Computed values

* triclinic Sr$_{6}$FeCoC$_{8}$ [P$\bar{1}$], on the lattice of Ba6FeCoC8: PBEsol calculated VBM–CBM gap 0.00 eV
* monoclinic Nb$_{2}$PdSe$_{4}$ [C2/m]: HSE06 cell volume per atom 19.9 Å³/atom
* monoclinic SrHOI [C2/m]: PBEsol Debye characteristic temperature from elastic data 166.1 K
* Mn3CoIn4 [P4/mmm], on the lattice of Mn3CoSn4: rSCAN net magnetic moment μ 1.42 μB/atom
* orthorhombic HfFe$_{5}$B$_{2}$ [Immm]: PET-OMat-S (machine-learned potential) (remark: without LO-TO splitting) highest Γ-point phonon frequency 548 1/cm
* trigonal SnMo$_{2}$Se$_{4}$Te$_{2}$ [P3m1]: LDA (remark: doubtful: it includes the strain energy of another functional's geometry) ΔE$_{f}$ -0.27 eV per atom
* RbLiTiF6 [P312]: PET-MAD-S 1.6 (machine-learned potential) cell volume per atom 15.8 Å³/atom
* Ca2LiAuIn4 [Amm2]: HLE17 density of states N(E) averaged over approximately E$_{F}$ ± 0.2 eV 0.396 states/eV per atom
* triclinic C$_{34}$H$_{20}$F$_{4}$O$_{2}$ [P$\bar{1}$], at 1.5 GPa: PBEsol+D3(BJ) (remark: doubtful) conduction-band effective mass 2.19 m0
* FeCo9Pt2 [P3m1]: PBEsol density of states N(E) averaged over approximately E$_{F}$ ± 0.4 eV 0.990 states/eV per atom, spin polarization P close to the Fermi level -50.10 %, maximum atom-resolved spin moment 2.638 μ_B
* rhombohedral Mg$_{4}$PdZn$_{2}$ [R$\bar{3}$m]: r²SCAN C$_{33}$ 109.4 GPa, C$_{44}$ 22.18 GPa, Hill-averaged Poisson ratio 0.310, longitudinal sound velocity v$_{l}$ (polycrystalline) 4.576 km/s, polycrystalline transverse sound velocity 2.401 km/s, Debye characteristic temperature from elastic data 302.5 K
* orthorhombic LaSeO [Cmce]: TASK calculated smallest direct gap 2.123 eV
* orthorhombic InS (indium(II) sulfide) [Pnnm], +4.5% shear strain between [010] and [001]: GLLB-SC hole conductivity effective mass (directional harmonic mean) 0.603 m0
* W2Nb3Ni [Pmmm]: PET-OMat-S (machine-learned potential) cell volume per atom 16.7 Å³/atom
* α-cristobalite germanium(IV) oxide: PBEsol0 calculated VBM–CBM gap 6.23 eV [measured: GeO2 (amorphous): optical gap 5.6 eV (absorption edge, fused glass)]
* triclinic La$_{4}$InGa$_{3}$O$_{12}$ [P$\bar{1}$]: AM05 calculated VBM–CBM gap 3.28 eV
* monoclinic Cu$_{2}$ZnSiSSe$_{3}$ [Cm]: PET-OMat-S (machine-learned potential) bulk modulus B$_{0}$ 67 GPa
* rhombohedral MoSn$_{2}$S$_{3}$Se$_{3}$ [R3]: HSE06 density of states N(E) averaged over approximately E$_{F}$ ± 0.2 eV 0.184 states/eV per atom
* monoclinic C$_{2}$H$_{6}$Hg [P2$_{1}$/c], at 0.5 GPa: PBEsol+D3(BJ) calculated VBM–CBM gap 4.02 eV
* monoclinic AgAuN$_{2}$O$_{6}$ [P2]: PBEsol a 4.080 angstrom, lattice parameter b 4.823 angstrom, cell length c 6.709 angstrom, crystallographic density D$_{x}$ 5.402 g/cm3, average nearest-neighbor distance 1.465 angstrom, β (conventional cell) 93.31 °
* orthorhombic KGe$_{6}$ [Cmcm]: PBEsol ΔE$_{f}$ -0.06 eV per atom
* rhombohedral Cd$_{4}$Be$_{3}$S$_{6}$Se [R3m]: r²SCAN crystallographic density D$_{x}$ 4.242 g/cm3, average nearest-neighbor distance 2.301 angstrom, a 3.852 angstrom, cell length c 68.34 angstrom, mean distance d$_{avg}$ of the 4 nearest atoms from the Be site 2.264 angstrom
* NiAs-type zirconium monotelluride: OFR2 ΔE$_{f}$ -0.95 eV per atom
* rhombohedral Pb$_{3}$HgSe$_{2}$Te$_{2}$ [R$\bar{3}$m]: GFN1-xTB (tight binding) cell volume per atom 27.2 Å³/atom